## a-SiOₓ with x = 1.75 and one extra Al atom, charge state q = +3, lowest-energy site per supercell, averaged over supercells
r2SCAN meta-GGA results
remark: this method missed its lab check; the glass is a bond-switching model
nearest-neighbour distance from Al: 1.85 Å

## cubic Mo (Im3̄m), substitutional Al on the Mo site at the 1/2⟨111⟩ edge dislocation, b = 1/2⟨111⟩, ξ ∥ ⟨112⟩, (110) glide plane, defect repeated periodically every 7.7 Å along the line
DFT (PBEsol) results
nearest-neighbor distance of Al in the bulk: 2.74 Å
q_Löwdin(Al), bulk: -0.61 e

## single Al impurity atom in glassy SiO₂ with 1 OH group to 6 Si, charge state q = +2, lowest-energy site per supercell, averaged over supercells
r2SCAN meta-GGA results
remark: this method missed its lab check; the glass is a bond-switching model
nearest-neighbour distance from Al: 1.81 Å

## Rh (Fm-3m), Al on Rh's site at the 1/2⟨110⟩ 60° dislocation, Burgers vector 1/2⟨110⟩, line along ⟨110⟩, glide plane (111), one defect per 8.0 Å of line
DFT (PBEsol) results
nearest-neighbor distance of Al in the bulk: 2.65 Å
q_Löwdin(Al), bulk: -0.46 e

## cubic Si (Fd3̄m), aluminum interstitial at the extrinsic Frank partial, Burgers vector 1/3⟨111⟩, line along ⟨110⟩, fault plane (111), core structure: 5/7 ring, with every atom fourfold, one defect per 15.4 Å of line
r2SCAN meta-GGA results
distance between Al and its closest neighboring atom at the core, charge -1: 2.51 Å
q_Löwdin(Al) at the dislocation core, defect charge q = -1: 0.04 e
distance from the dislocation core center to the most stable site, q = -1: 3.5 Å
excess Voronoi cell volume in the defect-free core at its preferred segregation site (charge state -1): 6.0 %

## Al atom inserted into amorphous AlN, charge state q = 0, lowest-energy site per supercell, averaged over supercells
r2SCAN meta-GGA results
remark: this method missed its lab check; a learned potential made the glass; charge or spin leaves the guest in some cells
nearest-neighbour distance from Al: 1.84 Å

## hexagonal SiC (P6₃mc), substitutional Al on the Si site at the C core of the basal 30° Shockley partial dislocation, 4H polytype, Burgers vector 1/3⟨1-100⟩, line along ⟨11-20⟩, glide plane (0001), core structure: glide set, with its core atoms paired along the line, one defect per 12.3 Å of line
r2SCAN meta-GGA results
distance between Al and its closest neighboring atom at the core, charge -1: 1.95 Å
q_Löwdin(Al) at the dislocation core, defect charge q = -1: 0.82 e
distance from the dislocation core center to the most stable site, q = -1: 2.8 Å
excess Voronoi cell volume in the defect-free core at its preferred segregation site (charge state -1): 6.1 %

## single Al interstitial in amorphous sp² BN, charge state q = +1, lowest-energy site per supercell, averaged over supercells
r2SCAN meta-GGA results
remark: this method missed its lab check; the glass is a bond-switching model
nearest-neighbour distance from Al: 1.83 Å

## Al atom inserted into amorphous Y₂Si₂O₇, charge state q = +1, lowest-energy site per supercell, averaged over supercells
r2SCAN meta-GGA results
remark: this method missed its lab check; a learned potential made the glass
nearest-neighbour distance from Al: 1.77 Å

## single Al atom inserted into the a-Si:H network at 10 at.% H, charge state q = +1, lowest-energy site per supercell, averaged over supercells
r2SCAN meta-GGA results
remark: this method missed its lab check; a learned potential made the glass
nearest-neighbour distance from Al: 2.22 Å

## extra Al atom in PSG with P:Si = 1:8, charge state q = +3, lowest-energy site per supercell, averaged over supercells
r2SCAN meta-GGA results
remark: this method missed its lab check; the glass is a bond-switching model
nearest-neighbour distance from Al: 1.75 Å

## Al atom inserted into amorphous TeO₂, charge state q = +3, lowest-energy site per supercell, averaged over supercells
r2SCAN meta-GGA results
remark: this method missed its lab check; a learned potential made the glass
nearest-neighbour distance from Al: 1.76 Å

## added Al atom in a-SiN:H (H content 20 at.%), charge state q = 0, lowest-energy site per supercell, averaged over supercells
r2SCAN meta-GGA results
remark: this method missed its lab check; the glass is a bond-switching model; an electronic state is unsure; charge or spin leaves the guest in some cells; the guest binds to a flaw of the glass in some cells
nearest-neighbour distance from Al: 1.76 Å

## hexagonal GaN (P6₃mc), Al_Ga at a c-type screw threading dislocation, Burgers vector b = [0001], ξ ∥ [0001], most stable core structure found, defect spacing of 10.4 Å along the dislocation line
r2SCAN meta-GGA results
distance between Al and its closest neighboring atom at the core, charge 0: 1.86 Å
q_Löwdin(Al) at the dislocation core, defect charge q = 0: 1.10 e
distance from the dislocation core center to the most stable site, q = 0: 4.0 Å
excess Voronoi cell volume in the defect-free core at its preferred segregation site (charge state 0): -3.5 %

## cubic Ni (Fm3̄m), substitutional Al on the Ni site at the 1/2⟨110⟩ edge dislocation, b = 1/2⟨110⟩, ξ ∥ ⟨112⟩, (111) glide plane, defect repeated periodically every 8.7 Å along the line
RPBE results
nearest-neighbor distance of Al in the bulk: 2.53 Å
q_Löwdin(Al), bulk: -0.90 e
Hirshfeld moment on the Al atom in the bulk crystal: 0.06 μ_B

## single Al atom inserted into an organosilicate glass network (SiCOH) with a 2:3 ratio of methyl groups to Si atoms, charge state q = 0, lowest-energy site per supercell, averaged over supercells
r2SCAN meta-GGA results
remark: this method missed its lab check; the glass is a bond-switching model
nearest-neighbour distance from Al: 1.62 Å